Calculated properties

r2SCAN+rVV10 run on single rhenium adatom on suspended monolayer MoS2 (1H polytype) without defects (remark: this method missed its lab check; the top is a crossing of two electronic states; a second code binds it more weakly) finished: relative energy of the permeation transition state (reference: isolated atom) = -0.19 eV
HSE06+rVV10 on r2SCAN+rVV10 geometries run on one Ti atom on free-standing nanoporous graphene with a F-terminated one-ring pore (6 C atoms removed, 6 rim atoms each bonded to one F) (remark: the same calculation in r2SCAN+rVV10 missed its lab check) finished: relative energy of the permeation transition state (reference: isolated atom) = -0.98 eV, saddle-point energy for permeation through the sheet, relative to an adatom on the pristine sheet = 0.36 eV
r2SCAN+rVV10 run on single Mn atom on freestanding 1T-HfSe2 monolayer with two Se vacancies at nearest sites on opposite faces (remark: this method missed its lab check; the top is a crossing of two electronic states; the empty opening is metastable) finished: relative energy of the permeation transition state (reference: isolated atom) = -1.44 eV, formation energy of the pass-through transition state, referenced to bulk Mn = 2.02 eV, saddle-point energy for permeation through the sheet, relative to an adatom on the pristine sheet = 0.64 eV
HSE06+rVV10 on r2SCAN+rVV10 geometries run on one Ca atom on free-standing monolayer GaSe with one Se vacancy in the upper face (remark: the same calculation in r2SCAN+rVV10 missed its lab check) finished: relative energy of the permeation transition state (reference: isolated atom) = -1.60 eV, saddle-point energy for permeation through the sheet, relative to an adatom on the pristine sheet = -0.11 eV
rev-vdW-DF2 on r2SCAN+rVV10 geometries run on single-atom Nb on a suspended graphene sheet with a 4O-substituted divacancy rim (remark: the same calculation in r2SCAN+rVV10 missed its lab check) finished: relative energy of the permeation transition state (reference: isolated atom) = -3.35 eV, saddle-point energy for permeation through the sheet, relative to an adatom on the pristine sheet = -1.88 eV
RPBE-D3(0) on r2SCAN+rVV10 geometries run on atomic chlorine (one atom) on free-standing pristine ML 1H-WS2 (remark: r2SCAN+rVV10 missed the one such barrier measured; partly strain, at r2SCAN+rVV10's lattice constant) finished: transition-state energy E_TS for penetration (isolated-atom reference) = 7.97 eV, energy relative to ½ Cl2 (at the transition state for passing through) = 9.27 eV
RPBE on rev-vdW-DF2 geometries run on isolated Ca atom on defective free-standing ML 1H-TaS2 (one V_S, upper S sublayer) (remark: the same calculation in r2SCAN+rVV10 missed its lab check) finished: relative energy of the permeation transition state (reference: isolated atom) = 0.65 eV, saddle-point energy for permeation through the sheet, relative to an adatom on the pristine sheet = 4.83 eV
HSE06+rVV10 on r2SCAN+rVV10 geometries run on one Ag atom on defect-free freestanding single-layer 1T-HfS2 (remark: the same calculation in r2SCAN+rVV10 missed its lab check; may not be converged) finished: relative energy of the permeation transition state (reference: isolated atom) = 2.21 eV